Calculated properties

[DFT (LDA)] TiVO4 [Pmc21, #26], Bi(V), sublattice concentration 1/4: net spin magnetisation per cell = 2 μ_B, largest single-site spin moment (m_max) = 1.016 μ_B
[DFT-r2SCAN] Mg2ZrTi, (110) film, about 8 Å thick, with Li for the outermost Mg: calculated band gap E_g = 0.00 eV
[N12] Sc2ZrPd3 [P4/mmm, #123], B(i)^{×}, simulation box of 24 atoms: density of states within about 0.4 eV of the Fermi energy = 0.733 states/eV per atom
[optB86b-vdW] Pb3SnSSe3 [Amm2], neutral S-on-Sn antisite, 32-atom cell, from the pure elements (remark: doubtful: it includes the strain energy of another functional's geometry): energy of formation = 2.20 eV
[v2-sregTM] (100) TiCoGeSi surface [Pmn21, #31], 7.6-Å-thick slab: electron work function = 4.56 eV
[DFT-r2SCAN] Cu2NiGeO5 [C2/m, #12]: enthalpy of formation = -1.16 eV atom⁻¹
[DFT-PBEsol] Sr2Au5Al5 [Pmmm], Ag substituting for Au (next to 6 Al), 1 in 10: density of states within about 0.4 eV of the Fermi energy = 0.374 states/eV per atom
[DFT (LDA)] (11-20) Ba2Rh2Zn surface [R-3m, #166], 8.9-Å-thick slab: electron work function = 1.69 eV
[DFT-r2SCAN] Rb2AgCoCl6 [Fm-3m, #225], Ag(Rb)^{×}, simulation box of 40 atoms: avg. 1NN radial relaxation around the defect (+ outward, − inward) = -0.037 angstrom, maximum atomic displacement in the host lattice = 0.664 angstrom
[DFT-r2SCAN] (001) CuIn2Sb2 surface [P21/c, #14], 5.6-Å-thick slab: average nearest-neighbor distance = 2.626 angstrom, film thickness (nucleus to nucleus) = 4.793 angstrom, separation of the closest pair of atoms = 2.572 angstrom
[DFT-PBEsol] Ta2NbMo13 [P4/mmm]: compression modulus = 267 GPa
[DFT-PBEsol] NaZr2AsTe2 [R-3m]: compression modulus = 57 GPa